First-principles data

[DFT-PBE] LuTaO4 (P2/c), Ir substituting for Ta, 1 in 4: total spin moment m_s of the cell = 2 μ_B
[DFT-PBEsol] GeSi7 (P-43m), neutral Si interstitial, 32-atom cell (remark: doubtful): total spin moment m_s of the cell = 0.111 μ_B, maximum atom-resolved spin moment = 0.011 μ_B